La<sub>2</sub>Cu<sub>2</sub>Ag(061) in Cmmm, orthorhombic by r2SCAN => γ<sub>surf</sub> 0.9 J/m^2
Sr<sub>2</sub>TeF<sub>2</sub> in I4/mmm, tetragonal by r2SCAN => ρ 4.96 g/cm^3, formation energy with respect to competing phases 16 meV per atom, E<sub>coh</sub> 4.87 eV atom⁻¹
KLa<sub>20</sub>Ag<sub>3</sub>S<sub>32</sub>(102) in I-4, tetragonal by r2SCAN => γ<sub>surf</sub> 0.7 J/m^2
LiH5C3O4 in P21/c by r2SCAN+rVV10 => average volume per atom 8 Å3/atom
CaNiBN in P4/nmm by r2SCAN => elongation of the equilibrium crystal habit 1, flatness of the Wulff polyhedron 1.61, fraction of the Wulff shape covered by the predominant {hkl} family 57 %, weighted surface energy of the Wulff shape 1.08 J/m^2, formation energy ΔE<sub>f</sub> for a 5 nm crystallite -0.870 eV atom⁻¹, sphericity of the equilibrium crystal shape 0.85
ThTe in Pm-3m, (110) surface by r2SCAN+rVV10 => γ<sub>surf</sub> 1.1 J/m^2
CaMg<sub>4</sub>Zn in Pmma, orthorhombic by r2SCAN => ρ 2.34 g/cm^3, formation energy with respect to competing phases 12 meV per atom, E<sub>coh</sub> 1.84 eV atom⁻¹, DOS at E<sub>F</sub> 0.43 per eV per atom
Ba<sub>8</sub>Zr<sub>3</sub>Sb<sub>4</sub>O<sub>24</sub> in I4/mmm, tetragonal by HSE06 => net spin moment 0.0 Bohr magnetons per atom